Computed values

Within optB88-vdW, ZrScRu2 (P4/mmm) (remark: doubtful: it includes the strain energy of another functional's geometry) is found to have a mixing energy relative to ZrRu and ScRu in the Pm3̄m structure of -53.86 meV atom⁻¹.
Within PET-OMAD-S (machine-learned potential), Ta₃Nb (Fm3̄m, #225) is found to have a heat of formation of 0.00 eV atom⁻¹.
Within PBEsol, TiRuNiAl (P4mm, #99) is found to have a room-temperature resistivity of 20.2 μΩ cm.
YPS₄ (yttrium thiophosphate) (I4̄, #82) (using the InPS₄ cell parameters) was studied in HSE06@PBE, where its calculated band gap equals 3.23 eV.